compound	space group	system	functional	remark	result	experiment
LuPdGa	Pnma	r2SCAN structure, axes b < a < c	r2SCAN + spin-orbit coupling + Boltzmann transport with a constant relaxation time	the same calculation in r2SCAN missed its lab check on Hall coefficients for a constant mean free path; a component's sign depends on the scattering that is assumed; may not be converged; so anisotropic that a polycrystal's value can lie far from the mean	ordinary R$_H$ (B ∥ a, B → 0, 295 K) 2.24 ×10⁻¹⁰ m³/C; ordinary Hall coefficient for B ∥ b and ω$_{cτ}$ ≪ 1 at 295 K (R$_H$ < 0 for electrons) 0.266 ×10⁻¹⁰ m³/C; low-field ordinary Hall coeff. (295 K, B ∥ c, n-type negative) -0.294 ×10⁻¹⁰ m³/C; low-field ordinary Hall constant at 295 K, averaged over field directions (positive if hole-like) 0.736 ×10⁻¹⁰ m³/C	-
NaCl-type ZrP	-	-	PBEsol	-	a 5.235 Å	a = 5.27 Å (NaCl type)
orthorhombic Y$_3$Cu$_4$Si$_4$	Immm	relaxed using the r2SCAN functional, a the shortest axis and c the longest	r2SCAN + spin-orbit coupling + Boltzmann transport with a constant relaxation time	the same calculation in r2SCAN missed its lab check on Hall coefficients for a constant mean free path; so anisotropic that a polycrystal's value can lie far from the mean	ordinary R$_H$ (B ∥ a, B → 0, 295 K) 4.04 ×10⁻¹⁰ m³/C; ordinary Hall coefficient for B ∥ b and ω$_{cτ}$ ≪ 1 at 295 K (R$_H$ < 0 for electrons) 0.686 ×10⁻¹⁰ m³/C; low-field ordinary Hall coeff. (295 K, B ∥ c, n-type negative) 9.59 ×10⁻¹⁰ m³/C; low-field ordinary Hall constant at 295 K, averaged over field directions (positive if hole-like) 4.77 ×10⁻¹⁰ m³/C	-
bare monoclinic WO3(001)	-	-	HSE06//r2SCAN+rVV10	a thin slab's edges, which may be those of its other face	E$_V$ relative to E$_{vac}$ -8.99 eV; E$_{CBM}$ − E$_{vac}$ -6.78 eV	-
the reaction Ti(NH3)(Cp)* → Ti(NH2)(Cp)* + H* on N/Ti-terminated TiN(100)	-	-	RPBE//rev-vdW-DF2	this method puts whole depositions too far uphill	Δ$_r$E for separately adsorbed species -0.74 eV	-
fluorine incorporated in place of oxygen in an amorphous oxide of In, Ga and Zn in the atomic ratio 2:1:2	-	-	HSE06	a learned potential made the glass; not checked against measurements; the sites that gave a value needn't be typical	site-to-site spread (1σ) in the reaction energy of filling V_O from ½F$_2$ (empty q = 0, filled q = +1, E$_F$ at the CBM) 0.40 eV	-
cubic Cu$_2$O	Pn$\bar{3}$m	H$_{\mathrm{i}}$–Vac$_{\mathrm{Cu}}$ complex, charge 0, atom: O with 1 H at 1.04 Å and 3 Cu at 1.89 Å, 1.0 Å from the defect	r2SCAN	-	ground-state partial charge on oxygen from Bader analysis -1.22 e; O Bader charge variation ΔQ with respect to the perfect lattice -0.12 e	-
•Si≡O3 defect near the interface of SiO$_2$ on Si-strained Si$_{0.75}$Ge$_{0.25}$(001)	-	3.6 Å into the amorphous SiO2 from interface 2, total charge 0, reaction: Si• + HF → Si-F + H	r2SCAN	one path at one site in one model; the released atom ends up bonded, not free; not checked against measurements	formation energy of the initial state from the neutral dangling bond and gas-phase HF -0.45 eV; transition-state energy relative to the isolated neutral dangling bond and gas-phase HF 0.55 eV; asymptotic reaction energy (separated reactants to separated products) -1.05 eV	-
tetragonal GeO$_2$	-	B$_{\mathrm{O}}$, chemical potentials referenced to the elemental phases	rev-vdW-DF2 with HSE06 band edges	an unsure finite-size correction; not checked against measurements	ΔH$_f$ (E$_F$ = E$_{VBM}$ + E$_g$/2) 3.13 eV; ground-state defect charge for E$_F$ − E$_V$ = E$_g$/2 4 e	-
antiparallel SnS$_2$-on-ZrS$_2$ bilayer along the AbC AcB → AbC BaC sliding path	-	stacking written from the bottom layer up, anion sites capitalized, lattice mismatch fully accommodated by strain	HSE06-D3(BJ) on r2SCAN+rVV10 geometries	not checked against measurements	change in electrostatic potential difference across the slab (vacuum above minus vacuum below) -41.5 mV; switchable 2D polarization (half the absolute change in out-of-plane dipole moment per unit area) 0.184 pC/m	-
a-InGaZnO$_4$ (cooling rate 270 K/ps)	-	O atom (bonded to 1 In, 1 Ga and 2 Zn; to 1 In, 1 Ga and 1 Zn without the defect; 3.74 Å from the defect) at interstitial H (charge -1; as a hydroxyl; nearest metals Zn at 2.4 Å, Zn at 2.5 Å, Ga at 2.5 Å, Zn at 2.9 Å and Zn at 3.1 Å)	LAK on r2SCAN geometries	such values missed their lab check; a learned potential made the glass; metals trap two of the electrons, and in HSE06 such forms are almost never as stable as charge +1	electric quadrupole coupling constant C_Q of the O-17 nucleus 1.56 MHz	-
monoclinic Ga$_2$O$_3$	-	N$_{\mathrm{i}}$, spin magnetic moments of 2 and 1 μB in charge states +1 and 0, respectively, metastable in charge state +1	HISS	such barriers missed their lab check, and real ones can be far lower	classical barrier to electron trapping by the defect in charge state +1, from configuration-coordinate curves 0.15 eV; Marcus barrier for electron capture in charge state +1 0.20 eV	-
orthorhombic Y$_5$Ge$_4$	Cmce	relaxed using the r2SCAN functional, b the shortest axis and a the longest	LAK + Boltzmann transport with a constant relaxation time	the same calculation in r2SCAN missed its lab check on Hall coefficients for a constant mean free path; so anisotropic that a polycrystal's value can lie far from the mean	ordinary R$_H$ (B ∥ a, B → 0, 295 K) 15.2 ×10⁻¹⁰ m³/C; ordinary Hall coefficient for B ∥ b and ω$_{cτ}$ ≪ 1 at 295 K (R$_H$ < 0 for electrons) 1.23 ×10⁻¹⁰ m³/C; low-field ordinary Hall coeff. (295 K, B ∥ c, n-type negative) 6.88 ×10⁻¹⁰ m³/C; low-field ordinary Hall constant at 295 K, averaged over field directions (positive if hole-like) 7.75 ×10⁻¹⁰ m³/C	-
Zr2Cd	I4/mmm	r2SCAN structure	r2SCAN + Boltzmann transport with a constant mean free path	this method missed its lab check; a component's sign depends on the scattering that is assumed	ordinary R$_H$ (B ∥ a, B → 0, 295 K) 4.68 ×10⁻¹⁰ m³/C; low-field ordinary Hall coeff. (295 K, B ∥ c, n-type negative) -0.821 ×10⁻¹⁰ m³/C; low-field ordinary Hall constant at 295 K, averaged over field directions (positive if hole-like) 2.85 ×10⁻¹⁰ m³/C	-
pristine Au(111)	-	ordered monolayer of the phosphonic acid C10H6F17O3P (R-PO(OH)2 → RPO3H* + ½ H2, R = 1H,1H,2H,2H-perfluorodecyl)	optB88-vdW on rev-vdW-DF2 geometries	this kind of calculation missed its lab check; without the herringbone reconstruction	optimal packing density among 2.29, 2.75 and 3.43 (lowest energy per molecule) 3.43 molecules/nm²	-
β-phase Si$_3$N$_4$(0001) with surface group densities of 6.0 nm⁻² (NH$_2$) and 6.0 nm⁻² (NH)	-	reaction N-H* + AlMe2Cl → N-AlMeCl* + CH4 (first ligand exchange), 1.50 nm² slab cell	r2SCAN+rVV10	not checked against measurements	precursor-state adsorption energy before reaction (negative = bound) -1.78 eV; overall reaction energy, from separated reactants to separated products -1.37 eV; energy change from the separated reactants to the separated products, at the energetically preferred site found -2.21 eV; reaction energy to the adsorbed product state, referenced to the separated reactants, before desorption -1.54 eV; desorption energy of the gaseous product 0.17 eV	-
the reaction (Cp)* → cyclo[CCHCHCHCH]* + H* on Al-terminated Al3Ti(110)	-	-	optB88-vdW//rev-vdW-DF2	the same calculation in rev-vdW-DF2 missed its lab check	activation energy from the adsorbed reactant 1.10 eV	-
added chlorine atom in amorphous WSi$_2$	-	averaged over structural models, ZPE neglected	RPBE on rescaled r2SCAN geometries	not checked against measurements; the glass itself settled at a site, which makes this unsure; a site's energy may be too low, if the glass itself settled; a most stable site has a host atom moved to another place, and a lower one may have been missed; a learned potential made the glass	energy change per atom on dissolving from Cl$_2$ gas into the most stable site 1.10 eV	-
CHCHCHCCO* fragmentation step giving CHCHCH* + CCO* on an Cu(111) slab	-	-	harmonic transition-state theory on optB88-vdW//rev-vdW-DF2	the same calculation in rev-vdW-DF2 missed its lab check on barriers	log₁₀ of the forward rate constant k$_f$ (s⁻¹) at 200 °C 4.2; log₁₀ of the forward rate constant k$_f$ (s⁻¹) at 300 °C 5.7; log₁₀ of the forward rate constant k$_f$ (s⁻¹) at 400 °C 6.8; log10 of the reverse rate constant in s⁻¹ at 300 °C, per site at unit coverages 7.5	-
monoclinic HfZrO$_4$	Pc	Si$_{\mathrm{Hf}}$–F$_{\mathrm{O}}$ complex, polar o-phase, (001) planes stacked Hf/Zr/Hf/Zr, q = -1, O site with 2 × d(Hf–O) of 2.13–2.25 Å and 2 × d(Zr–O) of 2.13–2.26 Å	r2SCAN	such values missed their lab check	O 1s binding energy shift relative to defect-free bulk in the initial-state approximation (single atom 2.0 Å from the defect centre) 0.23 eV; O 1s binding energy shift relative to defect-free bulk in the initial-state approximation (single atom 2.3 Å from the defect centre) -0.50 eV; O 1s binding energy shift relative to defect-free bulk in the initial-state approximation (single atom 2.8 Å from the defect centre) -0.71 eV; O 1s ΔBE (initial state, defective minus perfect crystal, 2-atom average at 2.9 Å from the defect center) 0.12 eV; O 1s binding energy shift relative to defect-free bulk in the initial-state approximation (single atom 3.0 Å from the defect centre) -0.21 eV; initial-state ΔE$_B$(O 1s), defective minus perfect crystal, for a single atom 3.1 Å from the defect centre (lower signed value of 2 site types there) -0.70 eV	-
reactant complex of the gas-phase ligand exchange Ru(EtCp)2 + AlCl3 → Ru(EtCp)Cl + Al(EtCp)Cl2	-	multiplicity: singlet	PW6B95-D3(BJ)//ωB97X-D3(BJ)	not checked against measurements	enthalpy minus the summed enthalpies of the isolated reactants, all at 298 K -76.1 kJ mol⁻¹	-
c-Si	-	S$_{\mathrm{Si}}$	r2SCAN with HSE06 band edges	-	zero-phonon line for electron capture in charge state +2 0.73 eV	-
the reaction CHCCCH* → 2 CHC* on Si-terminated IrSi(011) (axes b < a < c)	-	-	rev-vdW-DF2	not checked against measurements	Δ$_r$E for separately adsorbed species 0.58 eV	-
regular Si-Si bond with added H near the interface of SiO2 on Si(001)	-	distance from interface 2 into the amorphous SiO$_2$: 0.2 Å	TASK	one site in one model; the passivant doesn't stay bonded at the defect; the defect moves or rebonds away from this site; the same calculation in HSE06 missed its lab check	Fermi energy relative to the Si VBM at which charge states +1 and -1 are equally stable 0.56 eV	-
decomposition of chemisorbed or physisorbed Al(CH$_3$)$_2$ClF to surface-bound Al(CH$_3$)$_2$F and Cl on Al/Rh-terminated RhAl(110)	-	-	RPBE//rev-vdW-DF2	this method puts whole depositions too far uphill	Δ$_r$E for separately adsorbed species -0.16 eV	-
tetragonal TiGeSb	P4/nmm	r2SCAN lattice parameters and atomic positions	HSE06	-	ballistic-limit conductance per cross-sectional area, current crossing the (001) plane 0.242 ×10¹⁵ S/m²; ballistic-limit conductance per cross-sectional area, current crossing the (100) plane 0.567 ×10¹⁵ S/m²; ballistic-limit conductance per cross-sectional area, current crossing the (110) plane 0.484 ×10¹⁵ S/m²; ballistic-limit conductance per cross-sectional area, current crossing the (101) plane 0.522 ×10¹⁵ S/m²; ballistic-limit conductance per cross-sectional area, current crossing the (111) plane 0.474 ×10¹⁵ S/m²	-
pair of neutral Ge and Pt atoms in vacuum	-	energies in the center-of-mass system, classical scattering by the repulsive branch of the lowest state identified	scalar-relativistic PBE0	not checked against measurements	momentum-transfer cross section at 100 eV 4.64 Å²; momentum-transfer cross section at 300 eV 3.06 Å²; momentum-transfer cross section at 1000 eV 1.73 Å²; momentum-transfer cross section at 3000 eV 0.968 Å²	-
gaseous TaCl3(NMe2)	-	name: trichloro(dimethylamido)tantalum	ωB97X-D3(BJ)	-	ZPVE 2.341 eV	-
Si$_2$H$_6$* + Br* → SiH$_3$SiH$_2$* + HBr* on Si-terminated tetragonal MoSi$_2$(112)	-	-	harmonic transition-state theory on optB88-vdW//rev-vdW-DF2	the same calculation in rev-vdW-DF2 missed its lab check on barriers; a lower path, on which other bonds change too, may exist	log₁₀(k$_1$/s⁻¹), forward step, per site with θ = 1 for each adsorbed reactant, T = 200 °C -1.1; log₁₀(k$_1$/s⁻¹), forward step, per site with θ = 1 for each adsorbed reactant, T = 300 °C 1.2; log₁₀(k$_1$/s⁻¹), forward step, per site with θ = 1 for each adsorbed reactant, T = 400 °C 2.9; log10 of the reverse rate constant in s⁻¹ at 300 °C, per site at unit coverages 6.9	-
bare Ru(0001) surface	-	(cyclopentadienyl)tris(dimethylamido)hafnium adsorbed on a full inhibitor layer of 1,3-dimethylimidazol-2-ylidene (bound by IMe → C5H7N2* + ½ H2; 3.8 per nm²), less one molecule per cell,, lateral cell area: 1.57 nm²	transition-state theory on optB88-vdW//r2SCAN+rVV10	not checked against measurements; with estimated vibrations	Arrhenius activation energy for molecular desorption (250 °C) 1.19 eV; log10 of the molecular desorption rate constant in s⁻¹ at 150 °C 4.9; log10 of the molecular desorption rate constant in s⁻¹ at 250 °C 7.6; log10 of the molecular desorption rate constant in s⁻¹ at 350 °C 9.4	-
Cu solute at the bcc Mo Σ3 (110) twist boundary	-	dopant on Mo site, 2.37 dopant atoms/nm²	PBEsol + Landauer transport	the same calculation in r2SCAN missed its lab check on pure metals' clean boundaries; may not be converged	additional specific resistance due to the solute 0.107 fΩ m²; specific resistance (resistance × area) 0.848 fΩ m²; ⟨R⟩, average electron reflection probability 50.4 %; conductance per area from the Landauer formula 0.5941 ×10¹⁵ S/m²	-
removal of one hydrogen atom from an isolated GaH$_2$(OH) molecule to leave GaH(OH)	-	-	PBE0-D3(BJ)//ωB97X-D3(BJ)	not checked against measurements	dissociation energy at 0 K 3.20 eV	-